DFT results

[r²SCAN] triclinic Sr₃Al₂O₆ (tristrontium aluminate) in No. 1, (011̄) slab (remark: perhaps lowered by a distortion): specific surface energy = 1.2 J/m²
[r²SCAN] monoclinic Al₉Mn₃Ca in No. 12: E_form = -0.3 eV/atom
[the study of adsorption in BEEF-vdW (on RPBE's structures)] tetragonal Zn₄Hf in No. 87, (110) slab, slab: large: standard deviation of the hydrogen adsorption energy over the BEEF-vdW ensemble = 0.07 eV, standard deviation of the nitrogen adsorption energy over the BEEF-vdW ensemble = 0.45 eV, σ_BEEF-vdW(ΔE_ads(H) − ΔE_ads(N)) = 0.42 eV
[r²SCAN] monoclinic Nb₃TaGd₁₂O₂₈ in No. 12: E_form = -3.6 eV/atom
[HSEsol] smithsonite (ZnCO3) in R-3c: net magnetic moment μ = 0.0 μB per atom
[r²SCAN] hexagonal Pd₅Ba in No. 191: calculated electronic band gap = 0.0 eV
[r2SCAN+U] orthorhombic Fe₂Sr₃O₅ in No. 71: E_form = -2.5 eV/atom
[the study of a defect (r2SCAN, against HSE06's band edges)] delafossite copper aluminum oxide in No. 166, Cd interstitial: defect formation enthalpy at mid-gap E_F under the growth conditions most favourable to the defect = 5.65 eV, interstitial formation energy at mid-gap (elemental reference) = 4.89 eV
[r2SCAN+rVV10] Na3GdBr6 in P21/c (remark: the magnetic order is undecided): net magnetic moment μ = 0.7 μB per atom
[HSE] orthorhombic MnBa₂Se₃ in No. 62: calculated lowest direct bandgap = 2.53 eV
[r2SCANh] tetragonal Ta₈Rh₇LuSr₁₆O₄₈ in No. 87: net magnetic moment μ = 0.0 μB per atom
[HSE] monoclinic Pb₂Mg₂As₃P in No. 5: calculated lowest direct bandgap = 0.60 eV
[r²SCAN] orthorhombic ScTaO₄ (scandium tantalate) in No. 65: mass density = 6.76 g/cm^3, formation energy ΔE_cp relative to the most competing phases = 52 meV/atom, E_coh per atom = 7.32 eV/atom
[r2SCAN+rVV10] rhombohedral MoLi₂Br₆ in No. 148: E_form = -1.1 eV/atom
[r²SCAN] orthorhombic MoBiO₄ in No. 63: V/N = 14 Å^3/atom
[r²SCAN] double hexagonal close-packed lanthanum: shear elastic modulus = 13 GPa, modulus of elasticity in tension = 33 GPa; vs experiment: shear modulus = 14.9 GPa (dhcp), Young's modulus = 37.46 GPa (polycrystal, 298 K)